Computed values

At the spline MEAM (force field) level, Ti (titanium) (P6/mmm, hexagonal) shows an energy relative to the hcp structure of -4.91 meV/atom.